{"compound": "amorphous In-Ga-Zn oxide (In:Ga:Zn = 1:1:4)", "system": "Zn atom (bonded to 5 O; 3.68 Å from the defect) at interstitial H (charge -1; as H on metal; nearest metals Zn at 1.6 Å, Ga at 2.2 Å, Ga at 2.6 Å, Ga at 3.0 Å and Zn at 3.1 Å)", "method": "LAK on r²SCAN geometries", "remark": "such values missed their lab check; a learned potential made the glass; usually not the lowest form at this charge; includes a lasting rearrangement of the glass", "quadrupole coupling C_Q of ⁶⁷Zn [MHz]": 22.4}
{"compound": "amorphous gallium zinc oxide with an atomic Ga:Zn ratio of 1:5", "system": "Zn atom (bonded to 3 O; to 4 O without the defect; 3.00 Å from the defect) at interstitial H (charge -1; as H on metal; nearest metals Zn at 1.6 Å, Zn at 1.8 Å, Zn at 3.0 Å, Zn at 3.0 Å and Zn at 3.2 Å)", "method": "HSE06 on r²SCAN geometries", "remark": "such values missed their lab check; a learned potential made the glass; usually not the lowest form at this charge", "quadrupole coupling C_Q of ⁶⁷Zn [MHz]": 51.0}